C12H12Ag2CoN8 (P-421c)
functional: r2SCAN+rVV10
spin splitting between the valence band edges: 0.09 eV
E$_{CBM}$(opposite spin) − E$_{CBM}$: 1.26 eV

LaPdZn$_{4}$ (Pmma)
functional: DFT-r2SCAN
intraband plasma frequency: 4.17 eV
rms electron group velocity at E$_{F}$: 4.87 ×10⁵ m/s
ρλ: 15.1 ×10⁻¹⁶ Ω m²
lowest free-carrier plasma energy: 3.53 eV
maximum plasma frequency: 4.72 eV
ρλ product along the best axis: 12.7 ×10⁻¹⁶ Ω m²

Sc$_{3}$Ga$_{2}$Al$_{4}$ (C2/m)
functional: DFT-r2SCAN
Ga-site V$_{zz}$: 4.71 ×10²¹ V/m²
electric field gradient asymmetry η at the gallium nucleus: 0.08
Ga quadrupolar coupling magnitude: 19.5 MHz
highest zero-field quadrupole resonance frequency of the Ga nuclei: 9.74 MHz

Li$_{2}$CaUTe$_{4}$ (P2/m)
functional: r2SCAN+rVV10
Fermi-level DOS including spin-orbit effects: 0.26 per eV per atom

Ca2MnBr6 (P-31m)
functional: r2SCAN+U+rVV10
V/N: 30.4 Å3/atom

Cs2LiCuF6 (P-3m1)
functional: DFT-r2SCAN
spin splitting between the valence band edges: 0.51 eV
E$_{CBM}$(opposite spin) − E$_{CBM}$: 5.29 eV

Ag3PtCl8 (silver platinum chloride) (C222, no. 21)
functional: r2SCAN+rVV10
NN Pt–Cl separation: 2.33 Å
NN Ag–Cl separation: 2.52 Å

Ba2Au6InSi (R-3m)
functional: DFT-r2SCAN
Ba-site V$_{zz}$: -1.46 ×10²¹ V/m²
electric field gradient asymmetry η at the barium nucleus: 0.00
Ba quadrupolar coupling magnitude: 8.36 MHz
highest zero-field quadrupole resonance frequency of the Ba nuclei: 4.18 MHz
In-site V$_{zz}$: -7.12 ×10²¹ V/m²
electric field gradient asymmetry η at the indium nucleus: 0.00

Sc$_{6}$FeAg$_{2}$ (Amm2)
functional: DFT-r2SCAN
log-log slope of magnetic moment versus volume: 1.12
inverse volume compressibility: 69.5 GPa

Ag$_{4}$PoSe (Amm2)
functional: DFT-r2SCAN
calculated band gap with SOC: 0.00 eV

Ta3NbW (C2/m)
functional: DFT-r2SCAN
nearest-neighbour W–W distance: 2.74 Å
NN Ta–Nb separation: 2.79 Å

C$_{4}$H$_{6}$Ag$_{2}$F$_{6}$O$_{7}$S$_{2}$ (P$\bar{1}$)
functional: r2SCAN + spin-orbit coupling
valence-band spin splitting Δ$_{v}$: 0.00 meV
valence-band spin-splitting constant: 0.00 eV Å
conduction-band spin splitting Δ$_{c}$: 0.00 meV
conduction-band spin-splitting coefficient α: 0.00 eV Å

C$_{15}$H$_{16}$Br$_{2}$Cl$_{2}$O$_{4}$V (P2/c)
functional: r2SCAN+rVV10
V/N: 10.7 Å3/atom

Zr$_{6}$BP$_{2}$ (P$\bar{6}$2m)
functional: DFT-r2SCAN
intraband plasma frequency: 2.39 eV
rms electron group velocity at E$_{F}$: 4.41 ×10⁵ m/s
ρλ: 39.2 ×10⁻¹⁶ Ω m²
lowest free-carrier plasma energy: 1.42 eV
maximum plasma frequency: 3.62 eV
ρλ product along the best axis: 17.6 ×10⁻¹⁶ Ω m²

La$_{2}$Sn$_{3}$ (P4/mbm)
functional: DFT-r2SCAN
reflectance at 450 nm: 53 %
reflectance at 550 nm: 52 %
reflectance at 633 nm: 53 %
reflectance at 650 nm: 53 %

Cr$_{5}$B$_{2}$As (I4/mcm)
functional: DFT-r2SCAN
V/N: 10.9 Å3/atom